{"compound": "C₁₄H₁₁Cl₃N₄O₂", "space_group": "P1̄", "method": "HSE06", "calculated band gap [eV]": 4.25}